DFT results

Formula & Space group & experiment & Theory & Remark & Result \\
\hline
Ge$_{3}$MgTb$_{2}$ & Pnma, no. 62 & - & DFT (r2SCAN) & 4f moments left out & net magnetic moment μ 0.00 μ_B/atom \\
chalcopyrite AgGaSe$_{2}$ & - & thermal conductivity 1.1 W/(m K) (single crystal, in the basal plane), thermal conductivity 1 W/(m K) (single crystal, along c) & DFT (r2SCAN) & - & BTE-calculated LTC along the a axis at 300 K using r2SCAN 0.85 W m⁻¹ K⁻¹; κ$_{ph}$(300 K) parallel to b from the Peierls–Boltzmann equation at the r²SCAN level 0.85 W m⁻¹ K⁻¹; c-axis phonon thermal conductivity κ$_{ph}$ at T = 300 K (Boltzmann transport equation, r²SCAN meta-GGA) 0.74 W m⁻¹ K⁻¹; Λ at κ$_{cum}$/κ$_{L}$ = 0.5 (r2SCAN phonon BTE, 300 K) 8.1 nm; average lattice thermal conductivity κ$_{L}$ at 300 K without isotope scattering (Boltzmann transport equation, r2SCAN) 0.82 W m⁻¹ K⁻¹; τ$_{4ph}$⁻¹/τ$_{tot}$⁻¹ for heat-carrying modes (r2SCAN-BTE, T = 300 K) 35.0 % \\